{"formula": "SrScZrPt₂", "sg": "No. 119", "xc": "DFT (r2SCAN)", "interband imaginary permittivity ε″ at 3 eV": 8.0, "interband imaginary permittivity ε″ at 5 eV": 9.3}
{"formula": "Sc3In2", "sg": "R-3m", "xc": "DFT (r2SCAN)", "interband imaginary permittivity ε″ at 0.5 eV": 50, "interband imaginary permittivity ε″ at 0.75 eV": 33, "interband imaginary permittivity ε″ at 1 eV": 26, "interband imaginary permittivity ε″ at 1.25 eV": 26, "interband imaginary permittivity ε″ at 1.5 eV": 18, "interband imaginary permittivity ε″ at 2 eV": 17}
{"formula": "MgIrSb", "sg": "No. 216", "xc": "DFT (r2SCAN)", "interband imaginary permittivity ε″ at 3 eV": 6.9, "interband imaginary permittivity ε″ at 5 eV": 5.3}
{"formula": "Pd₃InSb₈", "sg": "No. 148", "xc": "r2SCAN+rVV10", "interband imaginary permittivity ε″ at 3 eV": 17, "interband imaginary permittivity ε″ at 5 eV": 5.3}
{"formula": "RuRh₂Zn", "sg": "No. 123", "xc": "DFT (r2SCAN)", "interband imaginary permittivity ε″ at 3 eV": 19, "interband imaginary permittivity ε″ at 5 eV": 5.9}
{"formula": "La₄Zn₃In", "sg": "No. 166", "xc": "DFT (r2SCAN)", "interband imaginary permittivity ε″ at 3 eV": 8.6, "interband imaginary permittivity ε″ at 5 eV": 5.7}
{"formula": "Y₃Ni₄In₂", "sg": "No. 12", "xc": "DFT (r2SCAN)", "interband imaginary permittivity ε″ at 3 eV": 11, "interband imaginary permittivity ε″ at 5 eV": 6.7}
{"formula": "SrCaLa₂Ir", "sg": "No. 123", "xc": "DFT (r2SCAN)", "interband imaginary permittivity ε″ at 3 eV": 8.4, "interband imaginary permittivity ε″ at 5 eV": 3.9}
{"formula": "YIr₆Ge₃Si", "sg": "No. 187", "xc": "DFT (r2SCAN)", "interband imaginary permittivity ε″ at 3 eV": 19, "interband imaginary permittivity ε″ at 5 eV": 11}
{"formula": "W₅RuPt₄", "sg": "No. 123", "xc": "DFT (r2SCAN)", "interband imaginary permittivity ε″ at 3 eV": 22, "interband imaginary permittivity ε″ at 5 eV": 14}
{"formula": "SrAg₅Zn₂", "sg": "No. 71", "xc": "DFT (r2SCAN)", "interband imaginary permittivity ε″ at 0.5 eV": 100, "interband imaginary permittivity ε″ at 0.75 eV": 51, "interband imaginary permittivity ε″ at 1 eV": 44, "interband imaginary permittivity ε″ at 1.25 eV": 25, "interband imaginary permittivity ε″ at 1.5 eV": 17, "interband imaginary permittivity ε″ at 2 eV": 7.3}
{"formula": "Ra₂AgO₃", "sg": "No. 71", "xc": "DFT (r2SCAN)", "interband imaginary permittivity ε″ at 3 eV": 1.7, "interband imaginary permittivity ε″ at 5 eV": 1.9}
{"formula": "YSnTe₃", "sg": "No. 12", "xc": "r2SCAN+rVV10", "interband imaginary permittivity ε″ at 3 eV": 15, "interband imaginary permittivity ε″ at 5 eV": 8.3}
{"formula": "La₄CoBi", "sg": "No. 15", "xc": "DFT (r2SCAN)", "interband imaginary permittivity ε″ at 3 eV": 15, "interband imaginary permittivity ε″ at 5 eV": 6.2}
{"formula": "BaSnBi", "sg": "No. 63", "xc": "r2SCAN+rVV10", "interband imaginary permittivity ε″ at 0.5 eV": 47, "interband imaginary permittivity ε″ at 0.75 eV": 40, "interband imaginary permittivity ε″ at 1 eV": 29, "interband imaginary permittivity ε″ at 1.25 eV": 21, "interband imaginary permittivity ε″ at 1.5 eV": 25, "interband imaginary permittivity ε″ at 2 eV": 17}
{"formula": "LaCu₂Ga₅", "sg": "No. 71", "xc": "DFT (r2SCAN)", "interband imaginary permittivity ε″ at 3 eV": 17, "interband imaginary permittivity ε″ at 5 eV": 7.3}
{"formula": "Li₄AmAs₂", "sg": "No. 166", "xc": "DFT (r2SCAN)", "interband imaginary permittivity ε″ at 3 eV": 8.8, "interband imaginary permittivity ε″ at 5 eV": 8.2}
{"formula": "La3RhNTe", "sg": "P21/m", "xc": "r2SCAN+rVV10", "interband imaginary permittivity ε″ at 0.5 eV": 6.0, "interband imaginary permittivity ε″ at 0.75 eV": 9.4, "interband imaginary permittivity ε″ at 1 eV": 5.0, "interband imaginary permittivity ε″ at 1.25 eV": 6.3, "interband imaginary permittivity ε″ at 1.5 eV": 6.1, "interband imaginary permittivity ε″ at 2 eV": 7.2}
{"formula": "Ca₄RhCu", "sg": "No. 15", "xc": "DFT (r2SCAN)", "interband imaginary permittivity ε″ at 0.5 eV": 68, "interband imaginary permittivity ε″ at 0.75 eV": 44, "interband imaginary permittivity ε″ at 1 eV": 33, "interband imaginary permittivity ε″ at 1.25 eV": 23, "interband imaginary permittivity ε″ at 1.5 eV": 17, "interband imaginary permittivity ε″ at 2 eV": 9.2}
{"formula": "La₃Pd₂Ag₉", "sg": "No. 71", "xc": "DFT (r2SCAN)", "interband imaginary permittivity ε″ at 3 eV": 9.3, "interband imaginary permittivity ε″ at 5 eV": 5.9}
{"formula": "MgRuBi", "sg": "I4/mmm", "xc": "DFT (r2SCAN)", "interband imaginary permittivity ε″ at 3 eV": 12, "interband imaginary permittivity ε″ at 5 eV": 12}
{"formula": "MnCo₃H₄", "sg": "No. 221", "xc": "DFT (r2SCAN)", "interband imaginary permittivity ε″ at 0.5 eV": 33, "interband imaginary permittivity ε″ at 0.75 eV": 20, "interband imaginary permittivity ε″ at 1 eV": 11, "interband imaginary permittivity ε″ at 1.25 eV": 16, "interband imaginary permittivity ε″ at 1.5 eV": 20, "interband imaginary permittivity ε″ at 2 eV": 34}
{"formula": "Hf₂NbRh₅", "sg": "No. 55", "xc": "DFT (r2SCAN)", "interband imaginary permittivity ε″ at 0.5 eV": 80, "interband imaginary permittivity ε″ at 0.75 eV": 50, "interband imaginary permittivity ε″ at 1 eV": 38, "interband imaginary permittivity ε″ at 1.25 eV": 31, "interband imaginary permittivity ε″ at 1.5 eV": 27, "interband imaginary permittivity ε″ at 2 eV": 23}
{"formula": "Sr₂IrCu₃Ga₄", "sg": "No. 115", "xc": "DFT (r2SCAN)", "interband imaginary permittivity ε″ at 3 eV": 6.3, "interband imaginary permittivity ε″ at 5 eV": 7.2}
{"formula": "Yb₃SbIBr₂", "sg": "No. 123", "xc": "r2SCAN+rVV10", "interband imaginary permittivity ε″ at 0.5 eV": 12, "interband imaginary permittivity ε″ at 0.75 eV": 6.6, "interband imaginary permittivity ε″ at 1 eV": 4.1, "interband imaginary permittivity ε″ at 1.25 eV": 2.9, "interband imaginary permittivity ε″ at 1.5 eV": 2.1, "interband imaginary permittivity ε″ at 2 eV": 2.7}
{"formula": "SrAg₃Cd₂", "sg": "No. 191", "xc": "DFT (r2SCAN)", "interband imaginary permittivity ε″ at 3 eV": 4.0, "interband imaginary permittivity ε″ at 5 eV": 3.9}
{"formula": "Sr₂Au₆Zn₃", "sg": "No. 167", "xc": "DFT (r2SCAN)", "interband imaginary permittivity ε″ at 3 eV": 6.4, "interband imaginary permittivity ε″ at 5 eV": 5.4}
{"formula": "Ba₂InIrO₆", "sg": "No. 225", "xc": "DFT (r2SCAN)", "interband imaginary permittivity ε″ at 0.5 eV": 1.7, "interband imaginary permittivity ε″ at 0.75 eV": 0.14, "interband imaginary permittivity ε″ at 1 eV": 0.00, "interband imaginary permittivity ε″ at 1.25 eV": 0.00, "interband imaginary permittivity ε″ at 1.5 eV": 0.01, "interband imaginary permittivity ε″ at 2 eV": 2.4}
{"formula": "Ta3WRu2", "sg": "P4/mmm", "xc": "DFT (r2SCAN)", "interband imaginary permittivity ε″ at 0.5 eV": 62, "interband imaginary permittivity ε″ at 0.75 eV": 41, "interband imaginary permittivity ε″ at 1 eV": 35, "interband imaginary permittivity ε″ at 1.25 eV": 32, "interband imaginary permittivity ε″ at 1.5 eV": 31, "interband imaginary permittivity ε″ at 2 eV": 36}
{"formula": "SrRh₆Sn₃Si", "sg": "No. 187", "xc": "DFT (r2SCAN)", "interband imaginary permittivity ε″ at 0.5 eV": 56, "interband imaginary permittivity ε″ at 0.75 eV": 45, "interband imaginary permittivity ε″ at 1 eV": 35, "interband imaginary permittivity ε″ at 1.25 eV": 27, "interband imaginary permittivity ε″ at 1.5 eV": 25, "interband imaginary permittivity ε″ at 2 eV": 20}
{"formula": "Ba₂MgAg₂", "sg": "No. 12", "xc": "DFT (r2SCAN)", "interband imaginary permittivity ε″ at 0.5 eV": 64, "interband imaginary permittivity ε″ at 0.75 eV": 45, "interband imaginary permittivity ε″ at 1 eV": 35, "interband imaginary permittivity ε″ at 1.25 eV": 24, "interband imaginary permittivity ε″ at 1.5 eV": 18, "interband imaginary permittivity ε″ at 2 eV": 9.1}
{"formula": "MgPd₈Cu₂", "sg": "No. 12", "xc": "DFT (r2SCAN)", "interband imaginary permittivity ε″ at 3 eV": 11, "interband imaginary permittivity ε″ at 5 eV": 5.5}